{"compound": "In2Ga2SeTe3", "space_group": "Fmm2", "system": "under +5.4% shear between [010] and [100]", "method": "SevenNet-l3i5 (machine-learned potential)", "strain energy [meV atom⁻¹]": 0.800, "stress in shear [GPa]": 0.247}